DFT results

Task: estimate the DFT-PBE result for a neutral S monovacancy (V_S) (next to 3 Nb) in NbMoS4 (P-6m2) (24-atom cell, from the pure elements) (remark: doubtful: it includes the strain energy of another functional's geometry).
Answer: defect formation energy 2.3 eV

Task: estimate the PET-MAD-S 1.6 (machine-learned potential) result for a neutral H interstitial defect (H_i) in tetragonal zinc phosphide (40-atom cell, P-rich).
Answer: defect formation energy 1.0 eV

Q: What does DFT-PBEsol give for a neutral Cu vacancy in sulvanite Cu3NbS4 (P-43m) (32-atom cell, from the pure elements)?
A: The defect formation energy is 1.2 eV.

Task: estimate the DFT (r2SCAN) result for a neutral Si monovacancy (V_Si) (site 10 of 11) in Ge3Si11 (Cm) (56-atom cell, Ge-rich).
Answer: defect formation energy 3.9 eV

Task: estimate the RPBE result for a neutral Au monovacancy (V_Au) (next to 12 Au) in AgAu7 (Fm-3m) (32-atom cell, Ag-rich) (remark: doubtful: it includes the strain energy of another functional's geometry).
Answer: defect formation energy 0.0 eV

Task: estimate the DFT-PBEsol result for a neutral O monovacancy (V_O) (site 2 of 2) in Li2TaNbO6 (R3) (40-atom cell, from the pure elements) (remark: doubtful: it includes the strain energy of another functional's geometry).
Answer: defect formation energy 6.3 eV

Q: What does DFT (LDA) give for a neutral S interstitial in TaWS3Te (P3m1) (24-atom cell, from the pure elements) (remark: doubtful: it includes the strain energy of another functional's geometry)?
A: The defect formation energy is 2.4 eV.

Task: estimate the DFT (LDA) result for a neutral Mg-on-Ir antisite defect (Mg_Ir) in MgIr2O4 (Fd-3m) (28-atom cell, from the pure elements) (remark: doubtful: it includes the strain energy of another functional's geometry).
Answer: defect formation energy -6.4 eV